Computed values

Cd2ZnTe3 [Cc], Cd vacancy, site 4a at 0 0.08 0, in the growth that favours it most
functional: r2SCAN+rVV10 with HSE06 band edges
remark: further charges may be stable
formation energy (charge +2, Fermi level at VBM): 1.94 eV
formation energy (charge +1, Fermi level at VBM): 2.02 eV
formation energy (charge 0, Fermi level at VBM): 1.97 eV
formation energy (charge -2, Fermi level at VBM): 2.65 eV